Computed values

DFT-r2SCAN run on CuAg3Co2(11-20) surface (space group P3m1), film 4.0 angstroms in thickness finished: net moment = 0.67 μB per atom
DFT-HSE06 run on Cu2NiCo3(11-20) surface (space group P-6m2), film 7.4 angstroms in thickness finished: net moment = 1.08 μB per atom
r2SCAN+rVV10 run on Co6FeMn5(010) surface (space group Cmmm), film 11.9 angstroms in thickness finished: net moment = 2.38 μB per atom
DFT-PBEsol run on Mn4CaGe6(001) surface (space group I-42m), film 4.4 angstroms in thickness finished: net moment = 0.89 μB per atom
TASK run on Ni2Ge3O8(100) surface (space group C2/m), film 14.1 angstroms in thickness finished: net moment = 0.31 μB per atom
DFT-HSE06 run on Ni2PtRu(100) surface (space group I-4m2), film 3.6 angstroms in thickness finished: net moment = 1.14 μB per atom
DFT-HSE06 run on CoFeSi(10-10) surface (space group P-62m), film 10.1 angstroms in thickness (remark: doubtful: the run may have ended in a false, metastable or unconverged electronic or spin state) finished: net moment = 1.23 μB per atom
DFT-r2SCAN run on MnPd4Pt (space group C2/m) (remark: not the ground state) finished: net moment = 0.94 μB per atom
HISS run on GaCrSe3 (space group P21/m), isolated sheet, 2L finished: net moment = 0.60 μB per atom
DFT-PBEsol run on BaTiNiAs2 (space group I-4m2), (100) surface, 10.0 Å film finished: net moment = 0.05 μB per atom
rVV10 run on TiMnS4 (space group P2/m), sheet, 2 layers finished: net moment = 0.49 μB per atom
DFT-r2SCAN run on Al6CuCo5 (space group Cmmm) finished: net moment = 0.21 μB per atom
DFT-HSE06 run on Co5Fe2Ge(100) surface (space group Pbam), film 7.3 angstroms in thickness finished: net moment = 1.92 μB per atom
PBEsol+SOC run on Ni2Fe2Mn (space group R-3m) finished: net moment = 1.96 μB per atom
DFT-HSE06 run on K2OsBr6 (space group C2/m), (001) surface, 5.9 Å film finished: net moment = 0.22 μB per atom
DFT-r2SCAN run on GaRuMnTa(110) surface (space group F-43m), film 4.3 angstroms in thickness finished: net moment = 0.69 μB per atom
DFT-r2SCAN run on Al2Pt2Co10WNb (space group Imm2) finished: net moment = 0.71 μB per atom
SOGGA run on Fe2Ti3O8 (space group C2/m) finished: net moment = 0.62 μB per atom
PBEsol+SOC run on CoBa2N2(001) surface (space group I4/mmm), film 6.3 angstroms in thickness finished: net moment = 0.20 μB per atom
DFT-PBEsol run on Al3PtTi2 (space group P63/mmc) finished: net moment = 0.07 μB per atom
HSE03 run on La3FeC3 (space group Cmcm), (001) surface, 13.6 Å film finished: net moment = 0.28 μB per atom
DFT-PBEsol run on Sc2CoIn (space group P4/mmm), (110) surface, 4.5 Å film finished: net moment = 0.00 μB per atom
PBEsol+SOC run on RhSrF6(11-20) surface (space group R-3m), film 3.6 angstroms in thickness finished: net moment = 0.10 μB per atom
r2SCAN+rVV10 run on Co3Ga (space group I4/mmm), (100) surface, 7.2 Å film finished: net moment = 1.29 μB per atom
DFT (LDA) run on FeMn3B3C (space group Pm) finished: net moment = 0.82 μB per atom
DFT (LDA) run on CoIr3(100) surface (space group I4/mmm), film 3.7 angstroms in thickness finished: net moment = 0.54 μB per atom
PBEsol+SOC run on AgCo3 (space group Pmmn) finished: net moment = 1.30 μB per atom
PBEsol+U run on FeAsO4 (space group Pmn21), (100) surface, 8.7 Å film (remark: not the ground state) finished: net moment = 0.83 μB per atom
HISS run on Mn2CdBr6 (space group P-31m), isolated sheet, 1 layer thick finished: net moment = 1.11 μB per atom
DFT (LDA) run on ordered Na0.5Li1.5MnBr2Cl2 (space group Pm) finished: net moment = 0.71 μB per atom
BEEF-vdW run on IrRh2Co2Ni3 (space group Fmmm) finished: net moment = 0.88 μB per atom
DFT-HSE06 run on Fe4Mn3(110) surface (space group C2/m), film 7.6 angstroms in thickness finished: net moment = 2.93 μB per atom